{"formula": "Ba3Sr3Ca8", "sg": "P-1", "case": "neutral Ba vacancy (next to 2 Ba, 6 Ca and 4 Sr), 28-atom cell, from the pure elements", "xc": "r2SCAN+rVV10", "energy of formation [eV]": 1.08}
{"formula": "Al3GaAs3Sb", "sg": "P3m1, trigonal", "case": "V_As^{×} center (next to 3 Al and 1 Ga), 32-atom cell, from the pure elements", "xc": "DFT-r2SCAN", "energy of formation [eV]": 4.19}
{"formula": "Ba2SrAg6 intermetallic", "sg": "P-31m, trigonal", "case": "C_i^{×} center, 27-atom cell, from the pure elements", "xc": "optPBE-vdW", "remark": "doubtful: it includes the strain energy of another functional's geometry", "energy of formation [eV]": 3.42}
{"formula": "Sn3Si5CGe7", "sg": "Cm, monoclinic", "case": "V_Si^{×} center (site 3 of 5), 48-atom cell, from the pure elements", "xc": "TM", "remark": "doubtful: it includes the strain energy of another functional's geometry", "energy of formation [eV]": 2.57}
{"formula": "VPtGa", "sg": "I4mm", "case": "neutral Ga vacancy, 27-atom cell, from the pure elements", "xc": "DFT-r2SCAN", "energy of formation [eV]": 1.25}
{"formula": "scandium silicide (Sc3Si5)", "sg": "P31m, trigonal", "case": "Sc_i^{×} center, 24-atom cell, Sc-rich", "xc": "TM", "remark": "doubtful: it includes the strain energy of another functional's geometry", "energy of formation [eV]": 1.50}
{"formula": "Hf2RuAl3", "sg": "R-3m", "case": "neutral Al vacancy, 24-atom cell, from the pure elements", "xc": "PET-MAD-S 1.6 (machine-learned potential)", "energy of formation [eV]": 2.97}
{"formula": "Au4Ag3Bi intermetallic", "sg": "Pmma, orthorhombic", "case": "V_Ag^{×} center (site 3 of 3), 32-atom cell, from the pure elements", "xc": "DFT-PBEsol", "remark": "doubtful: the cell, or its vacuum, may be too small for this result", "energy of formation [eV]": 0.42}
{"formula": "In2BiSbTe6", "sg": "Cm, monoclinic", "case": "Cu_i^{×} center, 30-atom cell, from the pure elements", "xc": "optB88-vdW", "remark": "doubtful: it includes the strain energy of another functional's geometry", "energy of formation [eV]": 0.92}
{"formula": "Al2B2P3Sb", "sg": "R3m", "case": "neutral Sb-on-P antisite (site 3 of 3), 32-atom cell, from the pure elements", "xc": "WC", "remark": "doubtful: it includes the strain energy of another functional's geometry", "energy of formation [eV]": 0.59}
{"formula": "TiNbMo6 intermetallic", "sg": "Amm2, orthorhombic", "case": "Ti_Mo^{×} center (site 4 of 4), 32-atom cell, from the pure elements", "xc": "DFT-HSE06", "remark": "doubtful: it includes the strain energy of another functional's geometry", "energy of formation [eV]": 0.08}
{"formula": "Cs2Mn3Se4", "sg": "Ibam", "case": "neutral Mn interstitial, 36-atom cell, from the pure elements", "xc": "optB86b-vdW", "remark": "not the ground state; doubtful: it includes the strain energy of another functional's geometry", "energy of formation [eV]": 1.08}
{"formula": "antiperovskite Ca3GeN", "case": "V_N^{×} center, 35-atom cell, from the pure elements", "xc": "DFT (LDA)", "remark": "doubtful: it includes the strain energy of another functional's geometry", "energy of formation [eV]": 1.70}
{"formula": "Ti4GeSi", "sg": "P4/mcc", "case": "neutral Ge vacancy, 24-atom cell, from the pure elements", "xc": "DFT-HSE06", "remark": "doubtful: it includes the strain energy of another functional's geometry", "energy of formation [eV]": 3.01}
{"formula": "Ti7CuAl6 intermetallic", "sg": "P2/m, monoclinic", "case": "V_Ti^{×} center (site 2 of 4), 28-atom cell, from the pure elements", "xc": "DFT-PBEsol", "energy of formation [eV]": 2.00}
{"formula": "strontium palladium ruthenium germanide (SrPdRuGe2)", "sg": "I-4m2, tetragonal", "case": "V_Ru^{×} center, 25-atom cell, from the pure elements", "xc": "SCAN", "remark": "doubtful: it includes the strain energy of another functional's geometry", "energy of formation [eV]": 0.97}
{"formula": "Pt8Sb", "sg": "I4/mmm", "case": "neutral Pt vacancy (next to 11 Pt and 1 Sb), 27-atom cell, Sb-rich", "xc": "MS1", "remark": "doubtful: it includes the strain energy of another functional's geometry", "energy of formation [eV]": 0.91}
{"formula": "indium gallium aluminum antimonide (In3Ga3Al2Sb8)", "sg": "Cm, monoclinic", "case": "V_Sb^{×} center (next to 4 Ga), 48-atom cell, from the pure elements", "xc": "PBEsol+D3(BJ)", "remark": "doubtful: it includes the strain energy of another functional's geometry", "energy of formation [eV]": 3.09}
{"formula": "CaMg14Zr intermetallic", "sg": "P4/mmm, tetragonal", "case": "V_Mg^{×} center (site 1 of 5), 32-atom cell, from the pure elements", "xc": "SevenNet-l3i5 (machine-learned potential)", "energy of formation [eV]": 0.98}
{"formula": "Mn2NiGe", "sg": "P4/mmm", "case": "neutral Mn-on-Ni antisite, 32-atom cell, from the pure elements", "xc": "DFT-r2SCAN", "energy of formation [eV]": 0.81}
{"formula": "La2AgCu3Al4", "sg": "P-4m2", "case": "neutral La-on-Al antisite (site 1 of 3), 30-atom cell, from the pure elements", "xc": "WC", "remark": "doubtful: it includes the strain energy of another functional's geometry", "energy of formation [eV]": 1.55}
{"formula": "Ti2VC", "sg": "P63/mmc", "case": "neutral V-on-Ti antisite, 32-atom cell, from the pure elements", "xc": "DFT-r2SCAN", "remark": "doubtful: the cells may differ in a second way, such as a distortion that only some of them made, so their differences needn't come from the stated change", "energy of formation [eV]": 0.01}
{"formula": "Ca5Mg intermetallic", "sg": "P-62m, hexagonal", "case": "V_Ca^{×} center (next to 10 Ca and 2 Mg), 36-atom cell, Mg-rich", "xc": "DFT-PBEsol", "energy of formation [eV]": 0.98}
{"formula": "Cs2ReFBr5", "sg": "I4mm", "case": "neutral Cs vacancy, 36-atom cell, from the pure elements", "xc": "MACE-MPA-0 (machine-learned potential)", "remark": "not the ground state", "energy of formation [eV]": 3.44}
{"formula": "tantalum tungsten molybdenum sulfide (TaW2MoS8)", "sg": "Cm, monoclinic", "case": "Mo_W^{×} center (site 2 of 2), 24-atom cell, from the pure elements", "xc": "DFT-r2SCAN", "remark": "doubtful: it includes the strain energy of another functional's geometry", "energy of formation [eV]": -0.21}
{"formula": "TiTaW2 intermetallic", "sg": "P4mm, tetragonal", "case": "W_Ti^{×} center, 32-atom cell, from the pure elements", "xc": "PET-OMat-S (machine-learned potential)", "energy of formation [eV]": -0.46}
{"formula": "SrMgAl3 intermetallic", "sg": "I-4m2, tetragonal", "case": "Al_i^{×} center, 45-atom cell, from the pure elements", "xc": "SevenNet-0 (machine-learned potential)", "energy of formation [eV]": 1.10}
{"formula": "AcOBr", "sg": "P4/nmm", "case": "neutral Ac interstitial, 24-atom cell, from the pure elements", "xc": "DFT-PBEsol", "energy of formation [eV]": 7.80}
{"formula": "MnPd6Al", "sg": "P4/mmm", "case": "neutral C interstitial, 32-atom cell, from the pure elements", "xc": "r2SCAN+rVV10", "remark": "doubtful: it includes the strain energy of another functional's geometry", "energy of formation [eV]": 1.14}
{"formula": "TiZr3SeTe7", "sg": "P3m1, trigonal", "case": "Ti_Te^{×} center (site 2 of 7), 36-atom cell, from the pure elements", "xc": "PET-OMat-S (machine-learned potential)", "remark": "doubtful: it includes the strain energy of another functional's geometry", "energy of formation [eV]": 2.98}
{"formula": "WSSe", "sg": "Pm, monoclinic", "case": "V_S^{×} center (site 2 of 4), 24-atom cell, from the pure elements", "xc": "DFT (LDA)", "energy of formation [eV]": 3.86}
{"formula": "hafnium platinum sulfide (Hf2PtS6)", "sg": "P-3m1, trigonal", "case": "Hf_Pt^{×} center, 36-atom cell, from the pure elements", "xc": "r2SCAN+rVV10", "remark": "doubtful: it includes the strain energy of another functional's geometry", "energy of formation [eV]": -3.20}